DFT results

r²SCAN run on Al3Ge2Hf3Ru (#189) finished: shear elastic modulus = 70.9 GPa, Young's modulus (Y) = 183 GPa, transverse contraction ratio = 0.29, crystal density = 9.41 g/cm³, bulk modulus = 143 GPa, universal anisotropy index A^U = 0.34